Computed values

atomic H adsorbed on Al-terminated RuAl(100) precovered with 1.9 chd per nm², 1.61 nm² cell, chd: 1,3-cyclohexadiene
functional: rev-vdW-DF2
remark: the program warned about an electronic state
shortest interfacial H–Ru bond, adsorbate H to surface Ru: 1.67 Å

CH<sub>3</sub>CHI adsorbate on Ru(0001) precovered with ethylcyclopentadienyl at an areal density of 1.9 nm⁻², 1.59 nm² cell
functional: rev-vdW-DF2
shortest interfacial H–Ru bond, adsorbate H to surface Ru: 1.97 Å
shortest interfacial I–Ru bond, adsorbate I to surface Ru: 2.76 Å
longest intra-adsorbate C-H bond length: 1.22 Å
d_C–C of the adsorbed species: 1.44 Å
C–I bond length in the adsorbate: 2.17 Å

H adatom on CsCl-type RuSi(110) with a mixed Ru/Si termination and a preadsorbed O coverage of 10.3 nm⁻², 0.97 nm² cell
functional: rev-vdW-DF2
remark: the surface itself rearranges; the layer has a lower arrangement that the search missed; may include a further rebuilding of the surface
shortest interfacial H–Ru bond, adsorbate H to surface Ru: 1.63 Å